Q: What does r2SCAN on HSE06 geometries give for the Bi–vacancy pair (E center) in germanium (Ge) (at the measured lattice, charge -2, spin 1/2, about Cs symmetry, nucleus: Ge with 4 Ge at 2.45 to 2.46 Å, 4.26 Å from the atom with the most spin, mean of 2 alike) (remark: probably depends on the cell's size; sensitive to the k-mesh; the isotropic part lacks core polarization)?
A: The ⁷³Ge Fermi contact hyperfine interaction is -4.21 MHz and the ⁷³Ge anisotropic hf coupling A_aniso (A∥ = A_iso + 2A_aniso) is -1.11 MHz.